DFT results

Task: estimate the r2SCAN result for Mg4Cu2Ga5 (space group P2/m).
Answer: resistivity times mean free path along worst axis 15.1 ×10⁻¹⁶ Ω m²

Q: What does r2SCAN give for Li3PaGe2Se6 (space group C2/m)?
A: The electron effective mass is 38.00 electron masses.

Task: estimate the r2SCAN result for LaAu2In (space group P6_3/mmc).
Answer: plasma frequency 4.80 eV, rms Fermi velocity 6.23 ×10⁵ m/s, resistivity times mean free path 14.5 ×10⁻¹⁶ Ω m², lowest plasma frequency 4.39 eV, highest plasma frequency 4.99 eV and resistivity times mean free path along best axis 13.7 ×10⁻¹⁶ Ω m²

Q: What does r2SCAN give for ScZrP2 (space group P4/mmm)?
A: The formation energy is -1.6 eV per atom.

Task: estimate the r²SCAN+rVV10 result for C15H13Cl3EuN3O (space group P-1).
Answer: volume 11 Å³ per atom

Task: estimate the r2SCAN result for Ca2Ir2Zn3Al (space group Cm).
Answer: states at the Fermi level 0.44 per eV per atom

Q: What does r²SCAN+rVV10 give for CsAlP2TeS6 (space group C2)?
A: The quadrupole coupling size (Al) is 2.18 MHz, the highest NQR line (Al) is 0.628 MHz, the field gradient Vzz (P) is 0.32 ×10²¹ V/m², the field gradient's asymmetry (P) is 0.99, the field gradient Vzz (Te) is -83.3 ×10²¹ V/m² and the field gradient's asymmetry (Te) is 0.29.

Q: What does r²SCAN+U give for NH4VBP2O8(OH) (space group P2_1/c)?
A: The elastic constant (C11) is 106 GPa, the elastic constant (C12) is 24.5 GPa, the elastic constant (C13) is 41.8 GPa, the elastic constant (C22) is 64.4 GPa, the elastic constant (C23) is 32.5 GPa and the elastic constant (C33) is 130 GPa.